HSE06 gives TiGe3O8 (P3121) a V/N of 15.2 Å³ per atom.
HSE06 predicts that B3 BeSe has a V/N of 17.1 Å³ per atom.